Computed values

| Crystal | System | Method | Remark | Reaction energy (each species adsorbed separately) [eV] |
|---|---|---|---|---|
| reaction Ru(CH2CHCHCH2)(PhEt)* → Ru(CH2CHCHCH2)* + PhEt* on Ru(10-11) | PhEt: ethylbenzene | r2SCAN+rVV10//rev-vdW-DF2 | this method puts whole depositions too far uphill | -0.39 |